BEEF-vdW run on CdSnGeO5 (C2/c) finished: theoretical maximum gap around the Fermi energy = 1.883 eV, theoretical energy gap between occupied and unoccupied states = 1.883 eV
HSE06 run on Sc₂CoSnO₆ (R3, no. 146), neutral O-site vacancy (site 2 of 2), 40-site supercell finished: theoretical maximum gap around the Fermi energy = 2.818 eV, theoretical energy gap between occupied and unoccupied states = 2.818 eV, M_tot per cell = 12 μ_B, maximum local spin moment = 2.686 μ_B
r2SCAN+rVV10 run on ordered Hf₀.₇₅Zr₀.₂₅O₂ (C2/m, no. 12), neutral O-site vacancy (site 3 of 3), 36-site supercell finished: theoretical maximum gap around the Fermi energy = 2.740 eV, theoretical energy gap between occupied and unoccupied states = 1.328 eV
DD-r2SCANH run on BaGa₂O₄ (Ama2, no. 40), neutral Ba-site vacancy, 42-site supercell (remark: doubtful) finished: theoretical maximum gap around the Fermi energy = 4.128 eV
r2SCAN+rVV10 run on RbNbOBr4 (C2), Sr substituting for Rb, 1 in 4 finished: theoretical maximum gap around the Fermi energy = 1.687 eV, theoretical energy gap between occupied and unoccupied states = 0.000 eV
HSE06@PBE run on B4 MgSe, S incorporated on the Se sublattice, 1 out of 18 finished: theoretical maximum gap around the Fermi energy = 3.669 eV, theoretical energy gap between occupied and unoccupied states = 3.669 eV [measured: undoped MgSe (zincblende, F-43m): band gap 4.0 eV]
HSE06 run on In₄Al₃P₃As₄ (Cm, no. 8), Zn incorporated on the In sublattice (site 3 of 4), 1 out of 12 finished: theoretical maximum gap around the Fermi energy = 1.353 eV, theoretical energy gap between occupied and unoccupied states = 0.000 eV
DD-r2SCANH run on CsLi₂YBr₆ (P1, no. 1) finished: theoretical maximum gap around the Fermi energy = 7.478 eV, theoretical energy gap between occupied and unoccupied states = 7.478 eV
HSE06 run on Rb2NiF4 (I4/mmm), neutral Ni vacancy, 28-atom cell (remark: doubtful) finished: theoretical maximum gap around the Fermi energy = 3.024 eV, theoretical energy gap between occupied and unoccupied states = 1.634 eV
r2SCAN run on ordered ZnSe₀.₂₅Te₀.₇₅ (Pmm2, no. 25) finished: theoretical maximum gap around the Fermi energy = 1.536 eV, theoretical energy gap between occupied and unoccupied states = 1.536 eV
rVV10 run on YBiO2I2 (P4mm), neutral Bi interstitial, 24-atom cell finished: theoretical maximum gap around the Fermi energy = 0.711 eV, theoretical energy gap between occupied and unoccupied states = 0.000 eV
PBE0 run on CaTl₂O₄ (Cmcm, no. 63) finished: theoretical maximum gap around the Fermi energy = 1.715 eV, theoretical energy gap between occupied and unoccupied states = 1.715 eV
r2SCAN+rVV10 run on Pb₇S₅Se₂ (P-1, no. 2), Al incorporated on the Pb sublattice (site 1 of 4), 1 out of 14 finished: theoretical maximum gap around the Fermi energy = 0.810 eV, theoretical energy gap between occupied and unoccupied states = 0.000 eV
r2SCAN run on In₂Al₄P₅As (P3m1, no. 156), Sn incorporated on the In sublattice (site 1 of 2), 25% Sn doping (remark: doubtful) finished: theoretical maximum gap around the Fermi energy = 0.371 eV
HSE06+D3(BJ) run on Cu₂HfSe₃ (P2₁/m, no. 11), neutral Cu-site vacancy (9-fold site), 24-site supercell finished: theoretical maximum gap around the Fermi energy = 1.197 eV, theoretical energy gap between occupied and unoccupied states = 0.000 eV
optB88-vdW run on Cs₄Au₂HCl (P2/m, no. 10), neutral native Cl interstitial, 32-site supercell finished: theoretical maximum gap around the Fermi energy = 1.052 eV, theoretical energy gap between occupied and unoccupied states = 0.000 eV
evGW0@PBEsol run on ordered Ga₀.₄Al₀.₆P₀.₂As₀.₈ (R3m, no. 160), neutral As antisite on the P site, 70-site supercell finished: theoretical maximum gap around the Fermi energy = 2.017 eV, theoretical energy gap between occupied and unoccupied states = 2.017 eV
DD-r2SCANH run on CaCu₂O₄ (Pmna, no. 53), Hg incorporated on the Cu sublattice, 1 out of 8 finished: theoretical maximum gap around the Fermi energy = 1.791 eV, theoretical energy gap between occupied and unoccupied states = 1.791 eV, M_tot per cell = 1 μ_B, maximum local spin moment = 0.232 μ_B
HSE06 run on Cs₃Rb₂CuSb₂ (R-3m, no. 166), neutral Sb-site vacancy, 32-site supercell finished: theoretical maximum gap around the Fermi energy = 0.647 eV, theoretical energy gap between occupied and unoccupied states = 0.464 eV, M_tot per cell = 1 μ_B, maximum local spin moment = 0.071 μ_B
HSE06 run on Ba2CaUO6 (P21/c), neutral U vacancy, 40-atom cell (remark: doubtful) finished: theoretical maximum gap around the Fermi energy = 2.318 eV
r2SCAN0 run on trirutile Ta₂VO₆ (remark: not the ground state) finished: theoretical maximum gap around the Fermi energy = 2.628 eV, theoretical energy gap between occupied and unoccupied states = 2.628 eV, maximum local spin moment = 2.388 μ_B
RS-DDH run on H2MnAsO5 (C2/c), neutral As-on-Mn antisite, 36-atom cell (remark: not the ground state) finished: theoretical maximum gap around the Fermi energy = 3.099 eV, theoretical energy gap between occupied and unoccupied states = 3.099 eV, M_tot per cell = 12 μ_B, maximum local spin moment = 3.470 μ_B
HSE06 run on ordered Ba₀.₅Ca₀.₅CO₃ (P2₁/m, no. 11) finished: theoretical maximum gap around the Fermi energy = 6.720 eV, theoretical energy gap between occupied and unoccupied states = 6.720 eV
r2SCAN0 run on Cs₅F₄Cl (C2/m, no. 12) finished: theoretical maximum gap around the Fermi energy = 7.763 eV, theoretical energy gap between occupied and unoccupied states = 7.763 eV